cubic TaC (Fm-3m), S diffusing interstitially, ground state S on a C site with the C atom pushed out, 1 bar S2, dilute limit, no compound formation
functional: r2SCAN+rVV10 + harmonic transition-state theory on rescaled r2SCAN geometries and vibrations
remark: not checked against measurements; the small cell strains the interstitial, raising its energy; the small cell strains the saddle, raising its energy
log10 of the permeability in atoms/(m s) (100 °C): -108.8
log10 of the permeability in atoms/(m s) (400 °C): -52.6
log10 of the permeability in atoms/(m s) (800 °C): -26.5

hexagonal MoC (P-6m2), F diffusing interstitially, migration through the C site with F kicking out its occupant, in the [001] direction of maximum diffusivity, 1 bar F2 atmosphere, extrapolated from infinite dilution without compound formation
functional: RPBE + harmonic transition-state theory on rescaled r2SCAN geometries and vibrations
remark: not checked against measurements
log10 of the permeability in atoms/(m s) (100 °C): -51.3
log10 of the permeability in atoms/(m s) (400 °C): -20.3
log10 of the permeability in atoms/(m s) (800 °C): -5.9

hexagonal TaSi2 (P6222), P diffusing interstitially, migration through the Si site with P kicking out its occupant, in the [001] direction of maximum diffusivity, 1 bar P2 atmosphere, extrapolated from infinite dilution without compound formation
functional: PBEsol + harmonic transition-state theory on rescaled r2SCAN geometries and vibrations
remark: not checked against measurements; one saddle of the network is mostly a move of host atoms, with an assumed prefactor
log10 of the permeability in atoms/(m s) (100 °C): -30.3
log10 of the permeability in atoms/(m s) (400 °C): -9.2
log10 of the permeability in atoms/(m s) (800 °C): 0.7

W (Im-3m), Ar migration by the interstitial mechanism, under 1 bar of Ar, as if the solution stayed dilute and no compound formed
functional: r2SCAN + harmonic transition-state theory
remark: not checked against measurements; the small cell strains the interstitial, raising its energy; the small cell strains the saddle, raising its energy
log10 of the permeability in atoms/(m s) (100 °C): -197.8
log10 of the permeability in atoms/(m s) (400 °C): -103.0
log10 of the permeability in atoms/(m s) (800 °C): -59.0

hexagonal NbSi2 (P6222), B diffusing interstitially, direction of maximum diffusivity, lying in (001), in 1 bar B2H6 + 1 bar H2, extrapolated from the dilute limit ignoring compound formation
functional: RPBE + harmonic transition-state theory on rescaled r2SCAN geometries and vibrations
remark: not checked against measurements; beyond the dilute limit, so only a formal value
log10 of the permeability in atoms/(m s) (800 °C): 13.9

hexagonal Ti (P63/mmc), P diffusing interstitially, direction of highest diffusivity, in the (001) plane, exposed to P2 at 1 bar, treated as a dilute solid solution with no compound precipitation
functional: PBEsol + harmonic transition-state theory on rescaled r2SCAN geometries and vibrations
remark: not checked against measurements; reaching this path from the most stable site may cost more; beyond the dilute limit, so only a formal value
log10 of the permeability in atoms/(m s) (100 °C): 39.9
log10 of the permeability in atoms/(m s) (400 °C): 30.2
log10 of the permeability in atoms/(m s) (800 °C): 25.8

orthorhombic Mo2C (Pbcn), S diffusing interstitially, S on the C site with that atom kicked out in the ground state, along the fastest diffusion direction, [001], at 1 bar S2, assuming a dilute solution and no compound formation
functional: RPBE + harmonic transition-state theory on rescaled r2SCAN geometries and vibrations
remark: not checked against measurements; the lowest interstitial has a host atom off its site, which may take a high barrier to reach; in the undisturbed crystal it would dissolve less, bind to vacancies more strongly and perhaps move faster; one saddle of the network is mostly a move of host atoms, with an assumed prefactor; reaching this path from the most stable site may cost more
log10 of the permeability in atoms/(m s) (100 °C): -35.6
log10 of the permeability in atoms/(m s) (400 °C): -12.1
log10 of the permeability in atoms/(m s) (800 °C): -1.2

cubic HfN (Fm-3m), I diffusing interstitially, I replacing N at rest, the N atom kicked out, gas reference HI and H2 at 1 bar each, dilute, no compounds formed
functional: PBEsol + harmonic transition-state theory on rescaled r2SCAN geometries and vibrations
remark: not checked against measurements; the lowest interstitial has a host atom off its site, which may take a high barrier to reach; the small cell strains the interstitial, raising its energy; the small cell strains the saddle, raising its energy; a lower path may have been missed; reaching this path from the most stable site may cost more
log10 of the permeability in atoms/(m s) (100 °C): -220.1
log10 of the permeability in atoms/(m s) (400 °C): -114.4
log10 of the permeability in atoms/(m s) (800 °C): -65.2

hexagonal HfB2 (P6/mmm), C diffusing interstitially, direction of maximum diffusivity, lying in (001), in 1 bar CH4 + 1 bar H2, extrapolated from the dilute limit ignoring compound formation
functional: r2SCAN+rVV10 + harmonic transition-state theory on rescaled r2SCAN geometries and vibrations
remark: not checked against measurements
log10 of the permeability in atoms/(m s) (100 °C): -73.7
log10 of the permeability in atoms/(m s) (400 °C): -28.5
log10 of the permeability in atoms/(m s) (800 °C): -7.3

hexagonal WC (P-6m2), S diffusing interstitially, S replacing C at rest, the C atom expelled, fastest in-plane direction of (001), 1 bar H2S + 1 bar H2, ideal dilute solution, no compound phase
functional: RPBE + harmonic transition-state theory on rescaled r2SCAN geometries and vibrations
remark: not checked against measurements; the small cell strains the saddle, raising its energy; a lower path may have been missed
log10 of the permeability in atoms/(m s) (100 °C): -118.4
log10 of the permeability in atoms/(m s) (400 °C): -56.9
log10 of the permeability in atoms/(m s) (800 °C): -28.3

VSi2 (P6222), O migration by the interstitial mechanism, in the fastest direction, within the (001) plane, under 1 bar each of H2O and H2, as if the solution stayed dilute and no compound formed
functional: PBEsol + harmonic transition-state theory on rescaled r2SCAN geometries and vibrations
remark: not checked against measurements; a lower path may have been missed
log10 of the permeability in atoms/(m s) (100 °C): -19.2
log10 of the permeability in atoms/(m s) (400 °C): -1.9
log10 of the permeability in atoms/(m s) (800 °C): 6.3

Pd2Si (P-62m), Cl migration by the interstitial mechanism, on the way Cl takes a site of Pd and pushes that atom out, in the fastest direction, nearly isotropic, under 1 bar of Cl2, as if the solution stayed dilute and no compound formed
functional: r2SCAN+rVV10 + harmonic transition-state theory on rescaled r2SCAN geometries and vibrations
remark: not checked against measurements; the whole cell distorts at a saddle, so it may depend much on the cell's size; the small cell strains the saddle, raising its energy; the barrier within one plane is at rougher settings; one hop wasn't confirmed by a DFT saddle, so a barrier may be higher; a lower path may have been missed
log10 of the permeability in atoms/(m s) (100 °C): -41.5
log10 of the permeability in atoms/(m s) (400 °C): -15.0
log10 of the permeability in atoms/(m s) (800 °C): -2.5

Ni (Fm-3m), Br migration by the interstitial mechanism, ferromagnetic, under 1 bar of Br2, as if the solution stayed dilute and no compound formed
functional: r2SCAN + harmonic transition-state theory on rescaled RPBE geometries and vibrations
remark: not checked against measurements; the small cell strains the interstitial, raising its energy; the small cell strains the saddle, raising its energy; this functional tends to overestimate metals' moments
log10 of the permeability in atoms/(m s) (100 °C): -82.1
log10 of the permeability in atoms/(m s) (400 °C): -37.7
log10 of the permeability in atoms/(m s) (800 °C): -17.1

Ta2AlC (P63/mmc), N migration by the interstitial mechanism, in the fastest direction, within the (001) plane, under 1 bar each of NH3 and H2, as if the solution stayed dilute and no compound formed
functional: PBEsol + harmonic transition-state theory on rescaled r2SCAN geometries and vibrations
remark: not checked against measurements; one saddle of the network is mostly a move of host atoms, with an assumed prefactor; beyond the dilute limit, so only a formal value
log10 of the permeability in atoms/(m s) (100 °C): -3.0
log10 of the permeability in atoms/(m s) (400 °C): 8.9
log10 of the permeability in atoms/(m s) (800 °C): 14.5

hexagonal AlV2C (P63/mmc), O diffusing interstitially, direction of maximum diffusivity, lying in (001), in 1 bar H2O + 1 bar H2, extrapolated from the dilute limit ignoring compound formation
functional: r2SCAN+rVV10 + harmonic transition-state theory on rescaled r2SCAN geometries and vibrations
remark: not checked against measurements; one saddle of the network is mostly a move of host atoms, with an assumed prefactor; beyond the dilute limit, so only a formal value
log10 of the permeability in atoms/(m s) (100 °C): 6.3
log10 of the permeability in atoms/(m s) (400 °C): 12.5
log10 of the permeability in atoms/(m s) (800 °C): 15.5

cubic Pd (Fm-3m), Br diffusing interstitially, p(HBr) = p(H2) = 1 bar, assuming a dilute solution and no compound formation
functional: RPBE + harmonic transition-state theory on rescaled r2SCAN geometries and vibrations
remark: not checked against measurements; run without spin, though r2SCAN would give the crystal moments; the small cell strains the interstitial, raising its energy; the small cell strains the saddle, raising its energy; the barrier differs much at the rougher settings that chose the path
log10 of the permeability in atoms/(m s) (100 °C): -49.1
log10 of the permeability in atoms/(m s) (400 °C): -19.4
log10 of the permeability in atoms/(m s) (800 °C): -5.6

tetragonal AlTiN2 (I41/amd), S diffusing interstitially, S replacing N at rest, the N atom expelled, fastest in-plane direction of (001), 1 bar H2S + 1 bar H2, ideal dilute solution, no compound phase
functional: r2SCAN + harmonic transition-state theory
remark: not checked against measurements; the small cell strains the interstitial, raising its energy; the small cell strains the saddle, raising its energy; one saddle of the network is mostly a move of host atoms, with an assumed prefactor; a lower path may have been missed
log10 of the permeability in atoms/(m s) (100 °C): -115.8
log10 of the permeability in atoms/(m s) (400 °C): -55.6
log10 of the permeability in atoms/(m s) (800 °C): -27.5

Ti2CN (I41/amd), B migration by the interstitial mechanism, in the fastest direction, within the (001) plane, under 1 bar each of B2H6 and H2, as if the solution stayed dilute and no compound formed
functional: r2SCAN + harmonic transition-state theory
remark: not checked against measurements
log10 of the permeability in atoms/(m s) (100 °C): -37.6
log10 of the permeability in atoms/(m s) (400 °C): -8.6
log10 of the permeability in atoms/(m s) (800 °C): 4.9

cubic Mo3Si (Pm-3n), Cl diffusing interstitially, Cl2 atmosphere at 1 bar, treated as a dilute solid solution with no compound precipitation
functional: RPBE + harmonic transition-state theory on rescaled r2SCAN geometries and vibrations
remark: not checked against measurements; one hop wasn't confirmed by a DFT saddle, so a barrier may be higher
log10 of the permeability in atoms/(m s) (100 °C): -87.7
log10 of the permeability in atoms/(m s) (400 °C): -41.0
log10 of the permeability in atoms/(m s) (800 °C): -19.3

TiC (Fm-3m), O migration by the interstitial mechanism, at rest O takes a site of C and pushes that atom out, under 1 bar of O2, as if the solution stayed dilute and no compound formed
functional: PBEsol + harmonic transition-state theory on rescaled r2SCAN geometries and vibrations
remark: not checked against measurements; a lower path may have been missed; beyond the dilute limit, so only a formal value
log10 of the permeability in atoms/(m s) (100 °C): -23.5
log10 of the permeability in atoms/(m s) (400 °C): -5.3
log10 of the permeability in atoms/(m s) (800 °C): 3.2

trigonal Al3Ni2 (P-3m1), Br diffusing interstitially, Br replacing Ni at rest, the Ni atom expelled, fastest in-plane direction of (001), 1 bar HBr + 1 bar H2, ideal dilute solution, no compound phase
functional: RPBE + harmonic transition-state theory on rescaled r2SCAN geometries and vibrations
remark: not checked against measurements; the lowest interstitial has a host atom off its site, which may take a high barrier to reach; one saddle of the network is mostly a move of host atoms, with an assumed prefactor; reaching this path from the most stable site may cost more
log10 of the permeability in atoms/(m s) (100 °C): -45.6
log10 of the permeability in atoms/(m s) (400 °C): -17.7
log10 of the permeability in atoms/(m s) (800 °C): -4.7

cubic WN (Pm-3m), S diffusing interstitially, S replacing N at rest, the N atom kicked out, gas reference H2S and H2 at 1 bar each, dilute, no compounds formed
functional: r2SCAN+rVV10 + harmonic transition-state theory on rescaled r2SCAN geometries and vibrations
remark: not checked against measurements; the lowest interstitial has a host atom off its site, which may take a high barrier to reach; in the undisturbed crystal it would dissolve less, bind to vacancies more strongly and perhaps move faster; one saddle of the network is mostly a move of host atoms, with an assumed prefactor; a lower path may have been missed
log10 of the permeability in atoms/(m s) (100 °C): -82.7
log10 of the permeability in atoms/(m s) (400 °C): -37.2
log10 of the permeability in atoms/(m s) (800 °C): -16.0

hexagonal Re (P63/mmc), N diffusing interstitially, parallel to [001], where diffusion is fastest, NH3 and H2 partial pressures of 1 bar each, dilute-solution approximation, ignoring compound formation
functional: PBEsol + harmonic transition-state theory on rescaled r2SCAN geometries and vibrations
remark: the same calculation in r2SCAN missed its lab check on diffusivities
log10 of the permeability in atoms/(m s) (100 °C): -15.4
log10 of the permeability in atoms/(m s) (400 °C): 2.4
log10 of the permeability in atoms/(m s) (800 °C): 10.9

hexagonal Co (P63/mmc), C diffusing interstitially, ferromagnetic host, direction of fastest transport, lying in the (001) plane, exposed to CH4 and H2 at 1 bar each, treated as a dilute solid solution with no compound precipitation
functional: PBEsol + harmonic transition-state theory on rescaled RPBE geometries and vibrations
remark: the same calculation in RPBE missed its lab check on diffusivities
log10 of the permeability in atoms/(m s) (100 °C): -11.9
log10 of the permeability in atoms/(m s) (400 °C): 6.1